Computed values

Within r2SCAN+D4, rocksalt YbTe is found to have a C33 of 116 GPa, a C44 of 22.3 GPa and a C66 of 22.3 GPa.